When MgBeO2 (space group P3m1) is calculated with GW (G0W0 from PBE), the theoretical direct band gap is 6.994 eV.